DFT results

r2SCAN + spin-orbit coupling run on CrCo3Ni4 (I4/mmm) finished: magneto-crystalline anisotropy energy density K_MCA = -0.0002 MJ/m³, magnetocrystalline anisotropy energy = 0.00 meV per magnetic atom
r2SCAN + spin-orbit coupling run on Ag1 Cr1 Pt6 (P4/mmm, No. 123) finished: magneto-crystalline anisotropy energy density K_MCA = -6.14 MJ/m³, magnetocrystalline anisotropy energy = -4.7 meV per magnetic atom
r2SCAN + spin-orbit coupling run on Fe1 Ga2 Sr1 Zn1 (P4/mmm, No. 123) finished: magneto-crystalline anisotropy energy density K_MCA = 0.031 MJ/m³, magnetocrystalline anisotropy energy = 0.020 meV per magnetic atom
r2SCAN + spin-orbit coupling run on Ag1 Mn1 S2 (C2/m, No. 12) finished: magneto-crystalline anisotropy energy density K_MCA = 0.30 MJ/m³
r2SCAN + spin-orbit coupling run on Co2 Ge1 Zn1 (P4/mmm, No. 123) finished: magneto-crystalline anisotropy energy density K_MCA = 0.088 MJ/m³, magnetocrystalline anisotropy energy = 0.013 meV per magnetic atom
r2SCAN + spin-orbit coupling run on FeON (I4/mmm) finished: magneto-crystalline anisotropy energy density K_MCA = 0.42 MJ/m³, magnetocrystalline anisotropy energy = 0.083 meV per magnetic atom
r2SCAN + spin-orbit coupling run on C1 Cr2 Mn1 (Cmcm, No. 63) finished: magneto-crystalline anisotropy energy density K_MCA = 0.093 MJ/m³, magnetocrystalline anisotropy energy = 0.0079 meV per magnetic atom
r2SCAN + spin-orbit coupling run on Fr3 Mn1 O4 (Imm2, No. 44) finished: magneto-crystalline anisotropy energy density K_MCA = 0.015 MJ/m³, magnetocrystalline anisotropy energy = 0.018 meV per magnetic atom
r2SCAN + spin-orbit coupling run on Co1 Ir2 (Cmcm, No. 63) finished: magneto-crystalline anisotropy energy density K_MCA = 0.56 MJ/m³, magnetocrystalline anisotropy energy = 0.14 meV per magnetic atom
r2SCAN + spin-orbit coupling run on Ba1 Ir1 Mn1 O6 (P312, No. 149) finished: magneto-crystalline anisotropy energy density K_MCA = 23.2 MJ/m³, magnetocrystalline anisotropy energy = 9.4 meV per magnetic atom
r2SCAN + spin-orbit coupling run on Cr1 Mn1 O6 Ti1 (P4₂nm, No. 102) finished: magneto-crystalline anisotropy energy density K_MCA = 0.14 MJ/m³, magnetocrystalline anisotropy energy = 0.038 meV per magnetic atom
r2SCAN + spin-orbit coupling run on Cr2 S4 V1 (C2/m, No. 12) finished: magneto-crystalline anisotropy energy density K_MCA = 0.039 MJ/m³, magnetocrystalline anisotropy energy = 0.0095 meV per magnetic atom